First-principles data

| Compound | Space group | System | Functional | Result |
|---|---|---|---|---|
| (010) orthorhombic platinum silicide surface | #62 | d_slab = 7.3 Å | DFT (LDA) | electronic density of states near the Fermi level (within about 0.4 eV) 0.406 states/eV per atom |
| W2NiCuAl4 intermetallic | #123 | substitutional Nb on the W site (next to 8 Al and 4 Cu), 25% Nb substitution | AM05 | electronic density of states near the Fermi level (within about 0.4 eV) 0.738 states/eV per atom |
| Pd5PtGe3 | Amm2 | (010) surface, 5.8 Å film | DFT (PBEsol) | electronic density of states near the Fermi level (within about 0.2 eV) 0.323 states/eV per atom |
| FeSi-type RuGe | - | substitutional Sb on the Ge site, 1-in-16 replacement | DFT (PBEsol) | substitution energy E_sub 0.99 eV |
| (11-20) Ga3AlP3As surface | #160 | d_slab = 3.9 Å | SCAN | electron affinity (EA) 3.74 eV |
| Cu2WS2Se2 | #42 | - | PBE+D3(BJ) | incompressibility 32 GPa |
| cesium iron arsenide (CsFe2As2) | #139 | - | PW91 | electronic density of states near the Fermi level (within about 0.2 eV) 0.774 states/eV per atom; electron spin polarization in an energy window around EF -66.52 %; largest single-site spin moment (m_max) 1.011 μ_B |
| titanium tungsten vanadium oxide (Ti2WVO8) | #8 | - | hybrid DFT (HSE06) | calculated band gap Eg 0.00 eV |